First-principles data

Formula	System	Theory	Remark	Infrared intensity (per cell, field normal to the surface) [km/mol]
low-cristobalite SiO2(101) (single-silanol coverage: 4.9 nm⁻²)	band of the bend of OH bonded to Hf and Si (one mode per cell) at the reacting site after the step B-O-H* + HfCl4 → B-O-HfCl3* + HCl (earlier: BCl3 binds at O-H and loses Cl as HCl, then H2O replaces the grafted group's Cl with OH, releasing HCl (twice)), cell area 1.6 nm²	PBEsol	not checked against measurements; the product may have lower forms	300